At the r2SCAN level, an undercoordinated C atom with three Si neighbours near the interface of 4H-SiC/SiO2 on the polar faces of the 4H-SiC (0.8 Å into the 4H-SiC from interface 2, the C face, (000-1), of 4H-SiC against SiO2, total charge 0, reaction: C• + H2 → C-H + H) (remark: one path at one site in one model; the H2 is bound to the site; the released atom ends up bonded, not free; the start is hardly a minimum; only H's modes are counted, with one too many at the saddle; the same calculation in HSE06 missed its lab check) shows a zero-point energy of the transition state minus that of the reactant state, with hydrogen of -0.066 eV, a zero-point energy of the transition state minus that of the reactant state, with deuterium of -0.047 eV, a zero-point vibrational energy correction to the reverse activation barrier, ordinary hydrogen (¹H) of -0.205 eV, a ΔE_ZPE,rev (D) of -0.145 eV, a ΔZPE of reaction for H of 0.139 eV and a change in reaction energy due to zero-point energy, deuterated of 0.098 eV.